Compound  Case  Theory  Remark  NQCC C_Q for Ga-71 [MHz]  Electric field gradient asymmetry parameter
low-density non-crystalline InGaZnO4 (mass density 5.53 g/cm³)  Ga atom (bonded to 4 O; 3.59 Å from the defect) at an O vacancy (charge 0; the missing O was bonded to 1 In, 1 Ga and 2 Zn; nearest metals Ga at 1.6 Å, Zn at 1.8 Å, In at 2.2 Å, Zn at 2.6 Å and Ga at 3.5 Å)  DFT (r2SCAN)  such values missed their lab check; a learned potential made the glass  13.9  0.59